r2SCAN+rVV10 shifted to the HSE06 gap predicts that C8H12N2NiO4S2 [P21] has a refractive index at long wavelengths of 1.69, an electronic permittivity of 2.85, a refractive index at 589 nm of 1.71, a birefringence at long wavelengths of 0.108, a birefringence at 589 nm of 0.114 and a Abbe number of 48.